Formula & Case & Method & Remark & Core-level Hf 4f7/2 binding energy (from the vacuum level of the adsorbate-free surface, calibrated to one measured line) [eV] \\
\hline
fluorinated m-HfO₂(-111) at a coverage of 18.3 F atoms nm⁻² & surface Hf atom (bonded to 3 O, 4 F and H; 2.1 Å below the adsorbate-free surface's top heavy atom) beside intact adsorbed SiH2(NHtBu)2, surface concentration Γ = 0.76 nm⁻² & r²SCAN ΔSCF on r²SCAN+rVV10 geometries & its lab check passed, but had no case like this; the surface is metastable, as it has a lower form; its calibration, in a metal, may not carry over; a bond of the surface opens; less sure, as electrons probably drifted into a level that the hole pulls down; less sure for a transition metal in a compound & 24.30 \\